Formula; Space group; Theory; Result
As2 Ba1 Cu4; Cmmm, No. 65; r2SCAN; E_form -0.43 eV per atom
Ca2 Co1 Ge4 Ir3; P-4m2, No. 115; r2SCAN; g(E_F) 0.43 per eV per atom